Computed values

monoclinic Cu₂ZnAl₂Te₅ [C2] was studied in r²SCAN, where its density equals 5.31 g/cm³, its energy above competing phases equals 10 meV/atom and its cohesive energy equals 3.22 eV/atom.